DFT results

Crystal, Method, Remark, Result
fragmentation of the Si(CH3)3(OC(CH3)(CHC(CH3)(O))) adsorbate into surface-bound Si(CH3)2(OC(CH3)(CHC(CH3)(O))) and CH3 species on the ruthenium (0001) surface, r²SCAN+rVV10//rev-vdW-DF2, the same calculation in rev-vdW-DF2 missed its lab check, "E_TS − E_IS, with the adsorbed reactant as initial state 0.92 eV; E_a,app (from the gas-phase reactant) -2.12 eV"
elementary step cyclo[C(CH3)CH2CH2CH2CHCH]* → cyclo[C(CH3)CH2CH2CHCHCH]* + H* on the Mo(110) surface, rev-vdW-DF2, this method missed its lab check, "E_TS − E_IS, with the adsorbed reactant as initial state 0.22 eV"